First-principles data

ωB97M-V/C-PCM//B3LYP-D4 run on aqueous Si(SiH3)3–Br + F⁻ reaction (Si–Br scission, cluster model of Si after halogen etching), associative attack at 1 molar etchant, with 4 more water molecules included explicitly (remark: this method missed its lab check; no saddle was found, so a constrained structure stands in for it) finished: ΔG of TS1 for Si-F bond formation at 25 °C with respect to the separate reactants = 32.9 kJ/mol, Gibbs free energy of TS2 (Si–Br bond cleavage) relative to the separated reactants at 25 °C = -50.6 kJ/mol
r²SCAN-D4/SMD//B3LYP-D4 run on the aqueous cleavage of the Si-Si bond of SiF3-SiH2BH3⁻ (a cluster model of boron-doped silicon) by F⁻, 3 further explicit waters, etchant at 1 mol/L, associative path (remark: this method missed its lab check; no saddle was found, so a constrained structure stands in for it; in ωB97M-V/SMD it lies below a neighboring minimum, so is no barrier from that side; continuum solvation is poor at so high a charge) finished: ΔG of TS1 for Si-F bond formation at 25 °C with respect to the separate reactants = 35.3 kJ/mol
ωB97M-V/SMD//B3LYP-D4 run on Si-H cleavage reaction between F⁻(aq) and the Si(SiH3)(SnH3)(OH)-H cluster model of SiGeSn, associative attack at 1 molar etchant, with 3 more water molecules included explicitly (remark: this method missed its lab check; no saddle was found, so a constrained structure stands in for it) finished: ΔG of TS1 for Si-F bond formation at 25 °C with respect to the separate reactants = 31.2 kJ/mol
r²SCAN-D4/SMD//B3LYP-D4 run on Si-O scission of Si(CH2OH)(OH)2-OSiH3 by H2O aided by H3PO4 in water, modelling a low-k film or a silane-derived monolayer, associative attack at 1 molar etchant, with 3 more water molecules included explicitly (remark: this method missed its lab check; in ωB97M-V/SMD it lies below a neighboring minimum, so is no barrier from that side; a structure keeps a stray imaginary mode) finished: Gibbs energy of activation for TS1 measured from the separated reactants (Si-O formation and H transfer, 25 °C) = 51.0 kJ/mol